crystal, space group, system, method, theoretical band gap [eV]
Ca1 In2 Se4, I422, -, HSE12s, 2.4
Ba4BiAs3O10, P1, on the lattice of Ba4BiSb3O10, DFT-r2SCAN, 2.6
Mg2TiCu, I4/mmm, on the lattice of Mg2ZrCu, BLYP, 0.0
In1 O6 Sc3 Y2, C2/m, -, DFT-HSE06, 0.0
ordered Mo0.5W2.5Co, P-4m2, -, HSE12s, 0.0
As1 Au1 Na2, Cmcm, -, DFT-PBEsol, 0.2
Pd1 Pt1 Se1 Te3, Cm, -, HSE06+D3(BJ), 0.0
ordered Sr0.75Ca0.25Cl2, Pm-3m, -, DFT-HSE06, 6.3
Si2CN4, Aea2, -0.5% biaxial strain in the (001) plane, SCAN0, 6.9
Ag1 Ge2 Zr1, P4/nmm, -, DFT-r2SCAN, 0.0
In2 O6 Sn1 Zn1, R3, +1.2% axial strain in the [0001] direction, r2SCAN+rVV10, 1.9
MgCd2S3, P3m1, -, r2SCAN+D3(BJ)-ATM, 2.0